Computed values

With TM, we obtain for rhombohedral LaY4Se5 [R-3m] (remark: doubtful: it includes the strain energy of another functional's geometry) a formation energy of -1.9 eV atom⁻¹. With optB86b-vdW, we obtain for monoclinic MgPd3P [P21/m] (remark: doubtful: it includes the strain energy of another functional's geometry) a formation energy of -0.6 eV atom⁻¹.